HSE06 predicts that Ba$_{10}$Ru$_6$O$_{31}$ [P31m] has a calculated VBM–CBM gap of 1.17 eV.
HSE06 gives SrCaBr2F2 [P4mm] a calculated VBM–CBM gap of 6.39 eV.
r²SCAN+rVV10 gives CdAsP [Pna21] a calculated VBM–CBM gap of 1.39 eV.
HSE06 predicts that Li$_4$Ca(O$_2$)$_3$ [P-6c2] has a calculated VBM–CBM gap of 3.98 eV.
HSE06 gives NaAu3Hf2O6 [C2/m] a calculated VBM–CBM gap of 2.93 eV.
HSE06 predicts that 6H-GaN [P63mc] has a calculated VBM–CBM gap of 3.06 eV. Measurements on GaN (2H, P63mc) find a band gap of 3.39 eV (direct).
r²SCAN predicts that Ru3O8 [Pmma] has a calculated VBM–CBM gap of 0.00 eV.
r²SCAN predicts that NiPtPb2 [P-3m1] has a calculated VBM–CBM gap of 0.00 eV.